DFT results

tetragonal ordered In0.25Ga0.25Al0.5N (P-4m2, tetragonal), temperature: 300 | Boltzmann equation in the hybrid HSE06 | Tr(κph)/3 at 300 K at the HSE06 level: 97.0 W m⁻¹ K⁻¹ | smallest principal value of the HSE06 BTE lattice thermal conductivity tensor at 300 K: 51.91 W m⁻¹ K⁻¹ | ratio of maximum to minimum directional lattice thermal conductivity at 300 K from the Boltzmann transport equation with HSE06: 2.31 | average phonon linewidth-to-frequency ratio at 300 K from the Boltzmann transport equation with HSE06: 0.30 % | coherence (tunnelling) conductivity normalised to total κL at 300 K (HSE06 + BTE): 0.00 %
tetragonal BeSe2Zn (P-4m2, tetragonal), temperature: 300 | DFT (r2SCAN) | r2SCAN-BTE phonon thermal conductivity at 300 K, maximised over all directions: 24.49 W m⁻¹ K⁻¹ | average lattice thermal conductivity κL at 300 K without isotope scattering (Boltzmann transport equation, r2SCAN): 24.75 W m⁻¹ K⁻¹ | proportion of heat-carrying phonon scattering due to four-phonon interactions in an r2SCAN BTE calculation at 300 K: 8.6 % | phonon mean free path at 50% cumulative lattice thermal conductivity at 300 K (BTE, r2SCAN): 112.5 nm | a-axis lattice thermal conductivity at 300 K (r2SCAN, phonon BTE): 24.49 W m⁻¹ K⁻¹ | κ_lat,b (300 K, BTE, r2SCAN): 24.49 W m⁻¹ K⁻¹
tetragonal Na2NiSi11 (P42/mmc, tetragonal) | hybrid DFT (HSE06) | atomic volume: 19.0 Å³ per atom
β-MoO4Zn | an independent-particle absorption spectrum (r2SCAN, shifted to HSE06's gap) | calculated absorption onset relative to the band gap: 0.09 eV | optical birefringence at 589 nm: 0.222 | refractive index at 589 nm: 2.42
HfZrO4 (Cmmm), temperature: 300, grain: 20, mass of: Hf, mass: 118.7 | Boltzmann equation in r2SCAN, with Hf's mass set to 118.7 | orientationally averaged lattice thermal conductivity κ_lat with boundary scattering in 20 nm grains and the mass of one element changed (r²SCAN-BTE, T = 300 K): 7.84 W m⁻¹ K⁻¹
YZr2N3 (P4/nmm), spin-orbit: if heavy | anisotropic Eliashberg theory in r2SCAN | anisotropic Migdal–Eliashberg critical temperature Tc (r²SCAN, SOC-corrected where applicable): 13.0 K
monoclinic P3PaSr2 (C2/m, monoclinic) | r2SCAN, of the electrons alone, at long wavelengths | real part of the refractive index: 3.189 | birefringence magnitude: 0.179
monoclinic Cs2Ge3Hf3O16RbSb (Cm, monoclinic) | r2SCANh | high-frequency relative permittivity: 2.48 | frequency of the softest optical mode at the Brillouin-zone center: 33 1/cm | highest Γ-point phonon frequency including LO–TO splitting: 884 1/cm
tetragonal CuFeSe2 (P-4m2, tetragonal) | hybrid DFT (HSE06) | calculated minimum direct energy gap: 1.46 eV
monoclinic AlAs3Ga2 (C2, monoclinic) | HSEsol, of the electrons alone, at long wavelengths | real part of the refractive index: 3.130 | birefringence magnitude: 0.004
monoclinic Te2Y (C2/m, monoclinic) | DFT (r2SCAN) | incompressibility: 30 GPa
cubic Au2S (Pn-3m, cubic) | r2SCAN+rVV10 | density: 9.77 g/cm3 | signed distance to the hull of all other phases (positive above): 27 meV atom⁻¹ | cohesive energy of the solid: 3.60 eV atom⁻¹ [experimental value: density 11 g/cm³ (cubic, 298 K)]
rhombohedral ordered Sb2Se2.5S0.5 (R3m, rhombohedral), temperature: 600, bands: hse06, carriers: holes, doping: 19 | phonons at Γ and the response to a field (r2SCAN+rVV10) | relative permittivity εr (static, AMSET input): 149.9 | effective polar-mode energy Epo: 23 meV
tetragonal Be2O3Zn (I-4m2, tetragonal), temperature: 300 | DFT (r2SCAN) | r2SCAN BTE lattice thermal conductivity along c at 300 K: 27.12 W m⁻¹ K⁻¹
monoclinic Bi4Ga4In6O21Sc2 (Cm, monoclinic) | DFT (r2SCAN) | incompressibility: 129 GPa
rhombohedral FeO3Sm (R3c, rhombohedral) | r2SCAN+U | highest longitudinal piezoelectric charge constant: 47.0 pC/N | maximum longitudinal piezoelectric constant e33: 6.18 C m⁻² | maximum effective transverse piezoelectric coefficient e31,f: 2.56 C m⁻² | dh: 33.5 pC/N | algebraically smallest principal piezoelectric strain constant under a polar-axis field: -6.7 pC/N | largest shear component of the piezoelectric tensor dij: 40.0 pC/N